{"formula": "InGaZnO4 in a low-density amorphous state at 5.53 g/cm³", "case": "O atom (bonded to 3 Ga at 1.88 to 1.93 Å), defect-free quenched configuration #7", "xc": "HSE06 on r2SCAN geometries", "remark": "such values missed their lab check; a learned potential made the glass", "¹⁷O quadrupole coupling constant (C_Q) [MHz]": 5.34}
{"formula": "a-InGaZnO (In:Ga:Zn = 1:3:6)", "case": "O atom (bonded to 1 In and 3 Zn; 3.08 Å from the defect) at an O vacancy holding one H (charge +1; as H on metal; the missing O was bonded to 1 Ga and 3 Zn; nearest metals Zn at 1.7 Å, Zn at 1.9 Å, Zn at 2.2 Å, Ga at 2.9 Å and Zn at 2.9 Å)", "xc": "DFT-r2SCAN", "remark": "such values missed their lab check; a learned potential made the glass", "¹⁷O quadrupole coupling constant (C_Q) [MHz]": 2.15, "η_Q": 0.44}
{"formula": "a-InGaZnO (In:Ga:Zn = 2:3:1)", "case": "O atom (bonded to 1 In and 2 Ga; 2.45 Å from the defect) at interstitial H (charge -1; as H on metal; nearest metals Zn at 1.6 Å, Ga at 1.9 Å, Zn at 2.3 Å, Ga at 2.8 Å and Ga at 3.0 Å)", "xc": "DFT-r2SCAN", "remark": "such values missed their lab check; a learned potential made the glass; usually not the lowest form at this charge", "¹⁷O quadrupole coupling constant (C_Q) [MHz]": 5.52, "η_Q": 0.38}
{"formula": "amorphous In-Ga-Zn oxide (In:Ga:Zn = 1:1:4)", "case": "O atom (bonded to 1 In and 3 Zn; 3.87 Å from the defect) at interstitial H (charge -1; as a hydroxyl; nearest metals Ga at 2.4 Å, Zn at 2.5 Å, Zn at 2.6 Å, Ga at 2.8 Å and Ga at 3.0 Å)", "xc": "HSE06 on r2SCAN geometries", "remark": "such values missed their lab check; a learned potential made the glass; it may ionize in a larger cell; metals trap two of the electrons, and in HSE06 such forms are almost never as stable as charge +1", "¹⁷O quadrupole coupling constant (C_Q) [MHz]": 1.77}
{"formula": "a-InGaZnO (In:Ga:Zn = 3:1:1)", "case": "O atom (bonded to 4 In at 2.14 to 2.31 Å), defect-free quenched configuration #2", "xc": "DFT-r2SCAN", "remark": "such values missed their lab check; a learned potential made the glass", "¹⁷O quadrupole coupling constant (C_Q) [MHz]": 1.65, "η_Q": 0.38}
{"formula": "a-InGaZnO (In:Ga:Zn = 1:1:2)", "case": "O atom (bonded to 2 Ga and 1 Zn; 3.73 Å from the defect) at interstitial H (charge -1; as H on metal; nearest metals Ga at 1.6 Å, Zn at 2.1 Å, Ga at 2.6 Å, Zn at 2.7 Å and Ga at 3.1 Å)", "xc": "HSE06 on r2SCAN geometries", "remark": "such values missed their lab check; a learned potential made the glass; usually not the lowest form at this charge", "¹⁷O quadrupole coupling constant (C_Q) [MHz]": 5.60}
{"formula": "a-InGaZnO (In:Ga:Zn = 5:1:6)", "case": "O atom (bonded to 1 In and 3 Zn; 3.43 Å from the defect) at interstitial H (charge +1; as a hydroxyl; nearest metals Zn at 2.4 Å, Zn at 2.5 Å, In at 2.5 Å, Zn at 2.5 Å and Ga at 2.6 Å)", "xc": "DFT-r2SCAN", "remark": "such values missed their lab check; a learned potential made the glass", "¹⁷O quadrupole coupling constant (C_Q) [MHz]": 1.79, "η_Q": 0.88}
{"formula": "amorphous indium gallium oxide with an atomic In:Ga ratio of 3:1", "case": "O atom (bonded to 2 In and 2 Ga at 1.88 to 2.31 Å), defect-free quenched configuration #1", "xc": "r2SCAN with semicore states", "remark": "such values missed their lab check; a learned potential made the glass", "¹⁷O quadrupole coupling constant (C_Q) [MHz]": 2.60}
{"formula": "a-InGaZnO (In:Ga:Zn = 3:1:2)", "case": "O atom (bonded to 1 Ga and 3 Zn; 3.49 Å from the defect) at interstitial H (charge -1; as a hydroxyl; nearest metals Zn at 2.2 Å, In at 2.5 Å, In at 2.7 Å, Ga at 3.3 Å and Ga at 3.3 Å)", "xc": "DFT-r2SCAN", "remark": "such values missed their lab check; a learned potential made the glass; the structure isn't a minimum in HSE06; it may ionize in a larger cell; metals trap two of the electrons, and in HSE06 such forms are almost never as stable as charge +1; includes a lasting rearrangement of the glass", "¹⁷O quadrupole coupling constant (C_Q) [MHz]": 3.38, "η_Q": 0.68}
{"formula": "amorphous Ga-Zn oxide (Ga:Zn = 1:5)", "case": "O atom (bonded to 4 Zn; 3.16 Å from the defect) at an O vacancy holding two H (charge 0; as two H on metals; the missing O was bonded to 4 Zn; nearest metals Zn at 1.7 Å, Zn at 1.8 Å, Zn at 2.8 Å, Zn at 2.9 Å and Zn at 3.7 Å)", "xc": "DFT-r2SCAN", "remark": "such values missed their lab check; a learned potential made the glass", "¹⁷O quadrupole coupling constant (C_Q) [MHz]": -2.80, "η_Q": 0.55}
{"formula": "amorphous In-Ga-Zn oxide (In:Ga:Zn = 2:2:1)", "case": "O atom (bonded to 1 In, 1 Ga and 2 Zn at 1.89 to 2.24 Å), defect-free, quenched sample 3", "xc": "DFT-r2SCAN", "remark": "such values missed their lab check; a learned potential made the glass", "¹⁷O quadrupole coupling constant (C_Q) [MHz]": -2.62, "η_Q": 0.63}
{"formula": "In2O3 (amorphous)", "case": "O atom (bonded to 4 In at 2.12 to 2.42 Å), defect-free quenched configuration #3", "xc": "DFT-r2SCAN", "remark": "such values missed their lab check; a learned potential made the glass; the sign means little, as η is near 1", "¹⁷O quadrupole coupling constant (C_Q) [MHz]": -2.17, "η_Q": 0.97}